clean Ta(110), Ti atom (in C6H18N3Ti; bonded to 3 N, and to Ta of the surface) of the adsorbed product of the step Ti(NMe2)4 → Ti(NMe2)3* + NMe2*, adsorption density 0.81 nm⁻² / r²SCAN+rVV10 (remark: the product may have lower forms) / length of the shortest titanium–nitrogen bond 1.90 angstrom / longest Ti–N bond 2.07 angstrom / r(Ti_ads–Ta_surf) 2.75 angstrom / vertical distance above the highest heavy atom of the adsorbate-free surface 2.5 angstrom
bare TiN(100) surface, surface Ti atom (bonded to 5 N, and to Cl of the adsorbate; 0.1 Å below the adsorbate-free surface's top heavy atom; one of 3 alike) beside the adsorbed product of the step AlCl3 → AlCl2* + Cl*, adsorption density 0.86 nm⁻² / r²SCAN+rVV10 (remark: the product may have lower forms) / length of the shortest titanium–nitrogen bond 2.05 angstrom / longest Ti–N bond 2.20 angstrom / Ti(surface)-Cl(adsorbate) bond distance 2.68 angstrom